Cu3Sn [No. 194], Pd on the Cu site, 1/18 substitution
functional: DFT-HSE06
DOS near EF (about ±0.4 eV): 0.229 states/eV per atom